DFT results

Al_Ga near the a-SiO2/a-InGaZnO4 interface (model 2), within non-crystalline InGaZnO4, 4.1 Å from interface no. 1 / r2SCAN (remark: one site in one model; shallow levels aren't counted) / thermodynamically stable charge state for all Fermi levels in the gap of amorphous InGaZnO4 0.00 e
O vacancy in the vicinity of the a-InGaZnO4/a-Al2O3 interface, distance to interface 1 = 2.0 Å, in a-Al2O3, nearest neighbors 2 × Al, 1 × In / r2SCAN (remark: one site in one model; shallow levels aren't counted; a lower structure may be missing) / thermodynamically stable charge state for all Fermi levels in the gap of amorphous InGaZnO4 2 e